At the GFN1-xTB (tight binding) level, WMoS2Se2 (P-6m2) (+3% biaxial strain in the (0001) plane, other dimensions held) (remark: doubtful: it relaxed to a cell whose proportions differ from the given one's by over 8%) shows an E(ε) − E(0) of 19.08 meV/atom and a mean biaxial stress (tension positive) of 5.293 GPa. According to DFT-PBEsol, InScO3 (P63/mmc) (+0.75% (0001) biaxial strain) has an E(ε) − E(0) of 1.426 meV/atom and a mean biaxial stress (tension positive) of 2.671 GPa. At the RPBE level, Cd4SnSiO8 (I-4) (uniaxial strain ε = +1.5% along [001]) shows an E(ε) − E(0) of 0.506 meV/atom and a uniaxial normal stress (compression negative) of 0.719 GPa. At the DFT-PBE level, BN (F-43m) (uniaxially strained by +2.4% along [110], zero transverse strain) shows an E(ε) − E(0) of 9.298 meV/atom and a uniaxial normal stress (compression negative) of 20.19 GPa. According to DFT-PBE, cubic perovskite BaTiO3 (+1.12% [001]/[110] shear strain) has an E(ε) − E(0) of 0.606 meV/atom and a shear stress σs of 1.344 GPa. According to DFT-PBE, Ag3Cu3Sn2 (Pmm2) (-0.75% biaxial strain in the (100) plane) (remark: doubtful) has an E(ε) − E(0) of 0.419 meV/atom. According to DFT-PBE, HfSSe (R3m) (uniaxial strain ε = -1% along [1-100]) has an E(ε) − E(0) of 0.702 meV/atom and a uniaxial normal stress (compression negative) of -0.710 GPa. At the DFT-PBEsol level, ordered Zr0.5Ti0.5O2 (I-4m2) (uniaxial strain ε = -2.4% along [110]) shows an E(ε) − E(0) of 3.118 meV/atom and a uniaxial normal stress (compression negative) of -3.158 GPa. At the MACE-MPA-0 (machine-learned potential) level, La5Sn3 (P63/mcm) (+2% (10-10) biaxial strain) shows an E(ε) − E(0) of 4.816 meV/atom and a mean biaxial stress (tension positive) of 1.239 GPa. At the rigid-ion Morse (force field) level, Sr2ZrSnO6 (P4/m) (+1% (001) biaxial strain) shows an E(ε) − E(0) of 2.542 meV/atom and a mean biaxial stress (tension positive) of 2.908 GPa. At the GFN1-xTB (tight binding) level, WMoS3Se (P3m1) (-0.75% (0001) biaxial strain) (remark: doubtful: it relaxed to a cell whose proportions differ from the given one's by over 8%) shows an E(ε) − E(0) of 1.292 meV/atom and a mean biaxial stress (tension positive) of -1.552 GPa. At the SevenNet-l3i5+D3(BJ) (machine-learned potential) level, AlTaO4 (C2/m) (+3% shear strain between [010] and [001]) shows an E(ε) − E(0) of 2.153 meV/atom and a shear stress σs of 1.932 GPa. According to DFT-PBE, Li2ClF (P4/mmm) (uniaxially strained by +3% along [100], zero transverse strain) has an E(ε) − E(0) of 2.309 meV/atom and a uniaxial normal stress (compression negative) of 2.228 GPa. According to DFT-PBEsol, ordered In0.25Ga0.75N (Cm) (-3% (100) biaxial strain) has an E(ε) − E(0) of 26.25 meV/atom and a mean biaxial stress (tension positive) of -11.80 GPa. At the PET-OMat-S (machine-learned potential) level, Co4HfZrSi4 (Cmmm) (+5.4% shear strain between [010] and [100]) shows an E(ε) − E(0) of 12.81 meV/atom and a shear stress σs of 5.654 GPa. According to PET-OMat-S+D3(BJ) (machine-learned potential), CaCu2O2 (I41/amd) (+2% biaxial strain in the (001) plane, other dimensions held) has an E(ε) − E(0) of 4.803 meV/atom and a mean biaxial stress (tension positive) of 2.869 GPa. According to MACE-MPA-0 (machine-learned potential), In4GaP5 (Imm2) (-2.4% uniaxial strain along [001]) has an E(ε) − E(0) of 2.457 meV/atom and a uniaxial normal stress (compression negative) of -1.290 GPa. According to DFT-PBE, Pb2GeSe3 (P-3m1) (-0.5% (10-10) biaxial strain) has an E(ε) − E(0) of 0.402 meV/atom and a mean biaxial stress (tension positive) of -0.466 GPa. According to DFT-PBEsol, TaSb2VO10 (Amm2) (+2.25% biaxial strain in the (010) plane) has an E(ε) − E(0) of 10.17 meV/atom and a mean biaxial stress (tension positive) of 4.707 GPa. According to GFN1-xTB (tight binding), Ga4PAs2Sb (Pm) (-3.6% (001) biaxial strain) has an E(ε) − E(0) of 23.72 meV/atom and a mean biaxial stress (tension positive) of -4.313 GPa. At the MACE-MPA-0 (machine-learned potential) level, InGaScAlO6 (Cm) (+1.2% (001) biaxial strain) shows an E(ε) − E(0) of 3.069 meV/atom and a mean biaxial stress (tension positive) of 3.309 GPa. At the PET-OMAD-S+D3(BJ) (machine-learned potential) level, TiSO5 (Pnma) (+4.5% [100]/[001] shear strain) shows an E(ε) − E(0) of 1.462 meV/atom and a shear stress σs of 1.467 GPa. At the MACE-MPA-0 (machine-learned potential) level, Li2Sn2O5 (Ccc2) (uniaxially strained by +1.5% along [010], zero transverse strain) shows an E(ε) − E(0) of 0.972 meV/atom and a uniaxial normal stress (compression negative) of 1.333 GPa. At the MACE-MPA-0 (machine-learned potential) level, a sheet of ZrSe2 (uniaxial strain εxx = +1.2%, x ∥ shortest lattice vector) shows an E(ε) − E(0) of 1.111 meV/atom and an in-plane uniaxial stress (+ tensile, − compressive) of 0.693 N/m. At the EAM (force field) level, CoCuAl (F-43m) (+1.5% biaxial strain in the (111) plane) shows an E(ε) − E(0) of 0.271 meV/atom and a mean biaxial stress (tension positive) of 0.037 GPa. According to DFT-r2SCAN, Sc2YInO6 (R3) (+1.5% (0001) biaxial strain) has an E(ε) − E(0) of 5.726 meV/atom and a mean biaxial stress (tension positive) of 5.047 GPa. At the PET-OMat-S (machine-learned potential) level, La2Zn17 (R-3m) (uniaxial strain ε = +0.75% along [1-100]) shows an E(ε) − E(0) of 0.319 meV/atom and a uniaxial normal stress (compression negative) of 0.792 GPa. According to DFT-PBEsol, Ca3Mn2O7 (Cmcm) (-3.6% (001) biaxial strain) (remark: doubtful) has an E(ε) − E(0) of 33.56 meV/atom. At the PW91 level, ordered Si0.5Ge0.5 (Pmna) (+1.5% [100]/[010] shear strain) shows an E(ε) − E(0) of 0.641 meV/atom and a shear stress σs of 0.619 GPa. According to DFT-PBEsol, HfZr2TiO8 (Pm) (+1.2% (001) biaxial strain) has an E(ε) − E(0) of 1.997 meV/atom and a mean biaxial stress (tension positive) of 2.640 GPa. At the vdW-DF2 level, CsPbI3 (P4/mbm) (-4.5% biaxial strain in the (001) plane, other dimensions held) shows an E(ε) − E(0) of 30.68 meV/atom and a mean biaxial stress (tension positive) of -2.396 GPa. According to DFT-r2SCAN, InGa6Sb7 (R3m) (uniaxial strain ε = -2% along [11-20]) has an E(ε) − E(0) of 3.231 meV/atom and a uniaxial normal stress (compression negative) of -1.729 GPa.